Simulation summary

With r2SCAN, we obtain for La4Ta4W5O27 (P-3c1) (wavelength: 633, thickness: 10) a difference in %R between polarizations (λ = 633 nm) of 1 points, a mean absorption cross section per unit volume of a small sphere in water at wavelengths from 400 to 700 nm of 21.9 μm² per μm³, a mean absorption cross section per unit volume of a small sphere in water at wavelengths from 700 to 1350 nm of 34.5 μm² per μm³ and an imaginary part of the interband dielectric function averaged over 800–2500 nm of 6.7.